Simulation summary

Compound  Space group  Functional  net magnetic moment μ [μB/atom]
MnFe2P  Fm-3m  DFT (PBE)  1.00
MnSbTe  P2_13  r2SCAN meta-GGA  1.33